We ran HISS on interstitial H near the interface of amorphous SiO2 on amorphous InGaZnO4 (model 2) (within amorphous InGaZnO4, 0.2 Å off interface 1, attached to 1 O in charge state q = +1, to 1 In and 1 Zn in charge state q = -1) (remark: one site in one model; shallow levels aren't counted; includes a wider rearrangement of the stack) and found that its stable charge across the gap of amorphous InGaZnO4 is 1 e.